First-principles data

* Pd₂Au₃Sn₂ (C2/m, monoclinic): r²SCAN bare Drude plasma energy 5.92 eV, smallest principal value of unscreened ħω_p 5.31 eV, lowest plasmon excitation energy 11.58 eV, plasmonic quality factor −ε1/ε2 at 633 nm 0.55, percentage of solar radiation absorbed by an opaque slab 32 %, luminous transmittance of a 10 nm thick film 25 %
* LaNiPdGe₂ (P4/nmm, tetragonal): r²SCAN magnitude of CQ(Ni) 5.19 MHz, highest nuclear quadrupole resonance frequency of nickel 2.60 MHz, Pd-site Vzz 1.33 ×10²¹ V/m², EFG asymmetry (Pd) 0.00, magnitude of CQ(Pd) 21.2 MHz, highest nuclear quadrupole resonance frequency of palladium 6.35 MHz
* In4Sn2Bi (R-3m): r²SCAN hyperbolic window width 0.00 eV, average imaginary part of the interband relative permittivity (800–2500 nm) 86
* CsK₂BO₃ (Pmmn, orthorhombic): r²SCAN electron effective mass me* along the b direction 0.40 m0, me*[001] 0.51 m0, electron effective mass me* along the a direction 0.54 m0
* MgB4 (Pnma): r²SCAN a-axis hole effective mass 0.13 m0, effective hole mass along the crystallographic c axis 0.56 m0, b-axis hole effective mass 0.72 m0
* Y₆SnTe₂Se₃ (C2/m, monoclinic): r2SCAN+rVV10 real part of the dielectric function at 633 nm 2.2, imaginary relative permittivity (2nk) at 633 nm 7.2
* ZrTiCu₂Sn₄ (P4mm, tetragonal): r²SCAN average partial charge on zirconium by Bader partitioning 1.37 e, average partial charge on titanium by Bader partitioning 1.23 e, average partial charge on copper by Bader partitioning -0.35 e, average partial charge on tin by Bader partitioning -0.47 e
* GeSeF (C2/m, monoclinic): r2SCAN+rVV10 splitting of the top two valence bands 1.64 eV